AM05 run on ordered SiAs0.5P0.5, two-dimensional crystal, -2% biaxial strain in its plane finished: ionization potential = 5.3 eV
DFT-PBE run on V2TiWO8 (Pm), +5.4% shear strain between [010] and [001] finished: density of states within about 0.4 eV of the Fermi level = 0.387 states/eV per atom, spin polarisation near the Fermi level = 69.64 %, largest spin moment on one atom = 1.544 μB, energy relative to the unstrained cell = 10.16 meV/atom, shear stress = 5.613 GPa
GFN1-xTB (tight binding) run on h-BN (P63/mmc), -3% biaxial strain in the (0001) plane finished: mean electron effective mass = 0.70 electron masses
DFT-PBEsol run on TiSc3N4 (Pm-3m), +2% uniaxial strain along [111] finished: lattice constant a = 4.410 Å, density = 4.623 g/cm³, mean distance to the nearest neighbour = 2.205 Å, shortest distance from Sc to its first shell of neighbours = 2.205 Å, longest distance from Sc to its first shell of neighbours = 2.205 Å, mean transverse strain = -0.365 %
PW91 run on CoRhLu (Imma), +3% biaxial strain in the (001) plane finished: density of states within about 0.2 eV of the Fermi level = 1.127 states/eV per atom, spin polarisation near the Fermi level = -26.85 %, largest spin moment on one atom = 1.195 μB
DFT-PBEsol run on CrLiPO4 (I-4) finished: volume = 12 Å³ per atom
MACE-MPA-0 (machine-learned potential) run on ordered Zn0.5Cd0.5Se (P3m1), +3.6% biaxial strain in the (0001) plane finished: energy relative to the unstrained cell = 18.14 meV/atom, mean in-plane stress, positive in tension = 2.878 GPa
DFT-r2SCAN run on cotunnite (lead chloride) (remark: doubtful: the result may have an error that comes from the set-up or the analysis) finished: mean electron effective mass = 0.77 electron masses